Simulation summary

rhombohedral Sc3In2Al2N7 (#166), (0001)-plane biaxial strain: +1%
functional: PBEsol
frequency of the lowest Γ-point optical mode (negative values denote imaginary frequencies): 73.13 1/cm

Sc2PbZrO6 (R3)
functional: r²SCAN
frequency of the lowest Γ-point optical mode (negative values denote imaginary frequencies): 85.69 1/cm
mean electronic dielectric constant ε_∞: 5.057
orientationally averaged refractive index in the long-wavelength limit: 2.249
birefringence Δn (n_e − n_o): -0.065

chalcopyrite BeGeN2
functional: PBEsol
frequency of the lowest Γ-point optical mode (negative values denote imaginary frequencies): 256.4 1/cm
mean electronic dielectric constant ε_∞: 5.290
orientationally averaged refractive index in the long-wavelength limit: 2.300
birefringence Δn (n_e − n_o): 0.017

AuPbBi (F-43m), on the lattice of AuSnBi
functional: PBEsol+SOC
frequency of the lowest Γ-point optical mode (negative values denote imaginary frequencies): 81.04 1/cm

tetragonal MgCdSn2P4 (#82)
functional: r2SCAN+D3(BJ)-ATM
frequency of the lowest Γ-point optical mode (negative values denote imaginary frequencies): 71.44 1/cm
mean electronic dielectric constant ε_∞: 9.154
orientationally averaged refractive index in the long-wavelength limit: 3.026

orthorhombic Ir2NiAgAl4 (#65)
functional: MACE-MPA-0 (machine-learned potential)
frequency of the lowest Γ-point optical mode (negative values denote imaginary frequencies): 74.35 1/cm

cubic YGaF6 (#225), (001)-plane biaxial strain: +2%
functional: r²SCAN
frequency of the lowest Γ-point optical mode (negative values denote imaginary frequencies): 47.12 1/cm
mean electronic dielectric constant ε_∞: 1.958
orientationally averaged refractive index in the long-wavelength limit: 1.399
birefringence Δn (n_e − n_o): -0.003

Hf2ZrS4Te2 (P3m1), at 4 GPa
functional: rVV10
frequency of the lowest Γ-point optical mode (negative values denote imaginary frequencies): 28.01 1/cm

monoclinic C2BiO3 (#12)
functional: MACE-MPA-0+D3(BJ) (machine-learned potential)
frequency of the lowest Γ-point optical mode (negative values denote imaginary frequencies): 49.53 1/cm

MgYFe4 (F-43m)
functional: PET-OMat-S (machine-learned potential)
frequency of the lowest Γ-point optical mode (negative values denote imaginary frequencies): 159.2 1/cm

rhombohedral Al5N2P3 (#160)
functional: PBEsol
frequency of the lowest Γ-point optical mode (negative values denote imaginary frequencies): 67.21 1/cm

orthorhombic tin dioxide (SnO2) (#61)
functional: PBEsol
frequency of the lowest Γ-point optical mode (negative values denote imaginary frequencies): 85.34 1/cm

Cs2PdH6 (Fm-3m), at 3 GPa
functional: PBEsol+D3(BJ)
frequency of the lowest Γ-point optical mode (negative values denote imaginary frequencies): 74.80 1/cm
mean electronic dielectric constant ε_∞: 3.341
orientationally averaged refractive index in the long-wavelength limit: 1.828
birefringence Δn (n_e − n_o): 0.000

tetragonal Li2CdSiSe4 (#82)
functional: r²SCAN
frequency of the lowest Γ-point optical mode (negative values denote imaginary frequencies): 59.14 1/cm

BaAuCuZn (R3m)
functional: SevenNet-l3i5 (machine-learned potential)
frequency of the lowest Γ-point optical mode (negative values denote imaginary frequencies): 49.32 1/cm

tetragonal LaLuV2O8 (#119)
functional: HSE06
frequency of the lowest Γ-point optical mode (negative values denote imaginary frequencies): 92.78 1/cm

Ta2CrFe (Fm-3m), +1% biaxial strain in the (001) plane
functional: HSE06
frequency of the lowest Γ-point optical mode (negative values denote imaginary frequencies): 165.6 1/cm

high-temperature hexagonal barium aluminate, +1.5% [1-100] uniaxial strain
functional: B3LYP+SOC
frequency of the lowest Γ-point optical mode (negative values denote imaginary frequencies): 33.34 1/cm

double perovskite LiLa2NbO6, +1.5% [001]/[010] shear strain
functional: PET-OMAD-S+D3(BJ) (machine-learned potential)
frequency of the lowest Γ-point optical mode (negative values denote imaginary frequencies): 77.84 1/cm

hexagonal WCu2 (#191), using the TiCu2 cell parameters
functional: r²SCAN
frequency of the lowest Γ-point optical mode (negative values denote imaginary frequencies): 48.74 1/cm

Sn7Sb (I-42m), on the lattice of Sn7Ge
functional: PET-OMAD-S (machine-learned potential)
frequency of the lowest Γ-point optical mode (negative values denote imaginary frequencies): 32.44 1/cm

nickel orthosilicate spinel, (110)-plane biaxial strain: -1.6%
functional: HSE06
frequency of the lowest Γ-point optical mode (negative values denote imaginary frequencies): 165.5 1/cm

beta-InSe (P63/mmc), +2% uniaxial strain along [1-100]
functional: optB88-vdW
frequency of the lowest Γ-point optical mode (negative values denote imaginary frequencies): 14.78 1/cm

Ag2CdSiSe2Te2 (C2)
functional: SevenNet-0+D3(BJ) (machine-learned potential)
frequency of the lowest Γ-point optical mode (negative values denote imaginary frequencies): 12.66 1/cm

monoclinic Rb2YScS4 (#10)
functional: PBEsol
frequency of the lowest Γ-point optical mode (negative values denote imaginary frequencies): 65.48 1/cm
mean electronic dielectric constant ε_∞: 5.428
orientationally averaged refractive index in the long-wavelength limit: 2.330

orthorhombic Al5N2Sb3 (#44)
functional: HSE06
frequency of the lowest Γ-point optical mode (negative values denote imaginary frequencies): 66.66 1/cm

LaAgTe (P4/nmm), -0.75% uniaxial strain along [100]
functional: PBEsol
frequency of the lowest Γ-point optical mode (negative values denote imaginary frequencies): 34.44 1/cm

tetragonal Sc2ZrTiCu8 (#139), using the Sc2ZrTiAg8 cell parameters
functional: PET-OMat-S (machine-learned potential)
frequency of the lowest Γ-point optical mode (negative values denote imaginary frequencies): 37.28 1/cm

rhombohedral PbRuF6 (#148)
functional: r²SCAN
remark: doubtful: the run may have ended in a false, metastable or unconverged electronic or spin state
frequency of the lowest Γ-point optical mode (negative values denote imaginary frequencies): -956.0 1/cm

PbSnSSe (P2/m), -0.8% biaxial strain in the (010) plane
functional: PBEsol
frequency of the lowest Γ-point optical mode (negative values denote imaginary frequencies): -39.23 1/cm

FeSi-type PdAl, (001)-plane biaxial strain: +2%
functional: PET-MAD-S 1.6 (machine-learned potential)
frequency of the lowest Γ-point optical mode (negative values denote imaginary frequencies): 114.1 1/cm

cubic MgYZnGa (#216)
functional: PBEsol
frequency of the lowest Γ-point optical mode (negative values denote imaginary frequencies): 125.5 1/cm